Simulation summary

When ZrSe<sub>2</sub>S (No. 11) is calculated with r2SCAN+rVV10, the c<sub>v</sub> at 298 K is 0.328 J/(g K).